* CoNi2Pd in R3m: r2SCAN resistivity × MFP, worst axis 12.7 ×10⁻¹⁶ Ω m², spin polarization of the current 34 %
* LuNiOsSi2 in I-4m2: r2SCAN resistivity × MFP, worst axis 18.1 ×10⁻¹⁶ Ω m²
* La4Ag5Sb7 in I-42m: r2SCAN+rVV10 resistivity × MFP, worst axis 624 ×10⁻¹⁶ Ω m²
* Rh5CuAl4 in P4/mmm: r2SCAN resistivity × MFP, worst axis 33.2 ×10⁻¹⁶ Ω m²